Computed values

PET-OMat-S+D3(BJ) (machine-learned potential) gives Pt replacing Si (site 4 of 5) in 15R-SiC (substituted fraction x = 1/35) a ΔE_sub of 5.06 eV.
r²SCAN gives Ru replacing In (11-fold site) in In3Ni2 (P-3m1) (substituted fraction x = 1/18) a ΔE_sub of 1.67 eV.